DFT results

1. platinum germanide Pt7Ge (Fm-3m): r2SCAN ΔHf -0.12 eV atom⁻¹
2. Sc8HfB12N2F (P-3m1): PBEsol volume 10.3 Å³ per atom
3. Ba3Te2O7 (C2/c): r2SCAN bulk modulus B 55 GPa
4. HfTi2Nb2C4As (R-3m): r2SCAN net magnetic moment μ 0.00 μ_B/atom
5. calcium palladium boride CaPd2B (P6222), (11-20) slab: r2SCAN E_surf 1.29 J/m^2
6. CsLu2CuTeSe3 (Cmc21): r²SCAN+rVV10 bulk modulus B 50 GPa
7. YAl(BO3)2 (R-3), (10-14) surface: r2SCAN VBM depth below vacuum 6.80 eV
8. lithium indium selenide LiIn5Se8 (F-43m): G0W0 with the Wannier-Mott model (from r²SCAN) (remark: with the binding by the Wannier-Mott model) calculated optical gap E_opt from G_0W_0 plus the Bethe-Salpeter equation 0.85 eV
9. CuAu2Hg2 intermetallic (Cmmm), (061) slab: r2SCAN (remark: perhaps lowered by a distortion) E_surf 0.67 J/m^2
10. shandite-type Ni3Sn2S2 (R-3m): r2SCAN ρ_calc 6.93 g/cc, energy above the convex hull of competing phases 0 meV atom⁻¹, density of states at the Fermi level 0.40 per eV per atom [measured: density 6.97 g/cm³ (rhombohedral, calculated from X-ray cell)]
11. lithium titanium tantalum nitride LiTiTa3N5 (C2/m), (100) slab: r2SCAN work function Φ 3.71 eV
12. strontium bismuth iron oxide Sr2Bi3FeO12 (C2/m): r2SCAN ρ_calc 6.42 g/cc, energy above the convex hull of competing phases 44 meV atom⁻¹, cohesive energy of the solid 4.27 eV atom⁻¹
13. KLi3Si4O10 (C2/m): r²SCAN+rVV10 net magnetic moment μ 0.00 μ_B/atom
14. Be8B2Cl5F17 (Pm): r2SCAN energy above the convex hull of competing phases 19 meV atom⁻¹
15. magnesium aluminum telluride Mg5Al2Te8 (I-4m2): HSE06 calculated Eg (direct) 2.29 eV, bandgap calculated with spin–orbit coupling (SOC) 2.06 eV
16. scandium indium selenide Sc4InSe6 (Cmcm): r2SCAN ΔHf -1.68 eV atom⁻¹
17. Hf2TiO6 (Pbcn): r²SCAN+U bulk modulus B 174 GPa
18. BiGe3Te4 (Pm), (301) surface: optB86b-vdW E_surf 0.40 J/m^2
19. cesium sodium titanium oxide Cs3Na2Ti8O18 (Cm): r2SCAN shear modulus 26 GPa, Young's modulus E 67 GPa
20. strontium bismuth oxide Sr3Bi3O7 (P21/m): r²SCANh volume 19.6 Å³ per atom
21. CaNi5In intermetallic (R-3m): r2SCAN bulk modulus B 128 GPa
22. Sc4V7C9 (Cm): r2SCAN volume 11.0 Å³ per atom
23. ScGeTe3 (R-3), start: r²SCAN, carriers: electrons: G0W0 from r²SCAN, with spin-orbit coupling where it matters, averaged at 300 K, over all directions average electron effective mass me* from G0W0 0.67 m0
24. lanthanum tungsten oxide La2WO6 (C2/c): r2SCAN bulk modulus B 107 GPa
25. Li2SrRuSi (P4/nmm): r2SCAN ΔHf -0.38 eV atom⁻¹
26. Ti6Fe5In2 (I4/mmm): r2SCAN volume 15.2 Å³ per atom
27. K8Sr8PbSn7HCl38F (P1): HSE06 calculated E_gap 3.90 eV
28. CoIr2Al3 intermetallic (P4/mmm): r2SCAN ΔHf -0.89 eV atom⁻¹
29. lanthanum bismuth aluminum oxide LaBiAl2O6 (Cmc21), (201) slab: r2SCAN E_surf 1.34 J/m^2
30. scandium hafnium nitride Sc14Hf15N30 (P-3m1): r2SCAN ΔHf -2.06 eV atom⁻¹
31. P15S2 (Pc): r²SCAN+rVV10 calculated monolayer Eg,dir − Eg 0.00 eV, monolayer ionization potential 5.33 eV, vacuum potential step across an isolated monolayer 0.05 eV, calculated bulk-to-monolayer band-gap widening 0.64 eV, net magnetic moment per unit area of a freestanding monolayer 0 μB per nm²
32. Ba2ZrTaO6 (Fm-3m), neutral O vacancy: r2SCAN net moment change per monovacancy (ΔM_vac) 0.00 μ_B